Calculated properties

[r²SCAN+rVV10] orthorhombic Ba2BeP2 (Ibam, No. 72): density = 4.34 g/cc, energy above the convex hull of competing phases = -10 meV/atom, atomisation energy per atom = 4.17 eV/atom
[r2SCAN] tetragonal Li3Pt2Cu3Au4 (P4/mmm, No. 123): density = 13.65 g/cc, energy above the convex hull of competing phases = 15 meV/atom, atomisation energy per atom = 3.81 eV/atom, density of states at the Fermi energy = 0.30 per eV per atom
[r²SCAN+U] rhombohedral BaSr3NiO5 (R3m, No. 160): density = 5.62 g/cc, energy above the convex hull of competing phases = 141 meV/atom
[r²SCAN+rVV10] LaGd(NH2)6 (R-3): density = 3.38 g/cc, energy above the convex hull of competing phases = -17 meV/atom, atomisation energy per atom = 3.92 eV/atom